Computed values

KFeS2 (space group P21/c); r2SCAN; shear elastic modulus 6 GPa; elastic modulus 16 GPa
AsTe2 (space group #5); r2SCAN+rVV10; shear elastic modulus 20 GPa; elastic modulus 50 GPa
ordered Y2Ge0.5Si1.5O7 (space group #6); r2SCAN; shear elastic modulus 60 GPa; elastic modulus 153 GPa
MoTiSi4 (space group #123); r2SCAN; shear elastic modulus 136 GPa; elastic modulus 326 GPa
Mn2Li4As3 (space group #44); r2SCAN; shear elastic modulus 29 GPa; elastic modulus 73 GPa
ZnBaBr4 (space group #52); r2SCAN; shear elastic modulus 9 GPa; elastic modulus 24 GPa
PtNiMg2Sr8 (space group #44); r2SCAN; shear elastic modulus 10 GPa; elastic modulus 26 GPa
Li2Cu5S5 (space group C2); r2SCAN; shear elastic modulus 35 GPa; elastic modulus 92 GPa
Cd3SiAs3 (space group #13); r2SCAN+rVV10; shear elastic modulus 12 GPa; elastic modulus 35 GPa
Ac3RhO7 (space group Cmcm); r2SCAN; shear elastic modulus 45 GPa; elastic modulus 119 GPa
Na3Se4 (space group #1); r2SCAN+rVV10; shear elastic modulus 11 GPa; elastic modulus 28 GPa
ZrScSb (space group #139); r2SCAN+rVV10; shear elastic modulus 42 GPa; elastic modulus 109 GPa
PtAuInBi (space group Pmm2); r2SCAN; shear elastic modulus 28 GPa; elastic modulus 77 GPa
AlNaSi3As2 (space group #160); r2SCAN; shear elastic modulus 29 GPa; elastic modulus 74 GPa
ordered Na0.5Li0.5Ga3SnP4 (space group #156); r2SCAN+rVV10; shear elastic modulus 33 GPa; elastic modulus 83 GPa
Ti2MnCu2O8 (space group #5); r2SCAN+U; shear elastic modulus 69 GPa; elastic modulus 178 GPa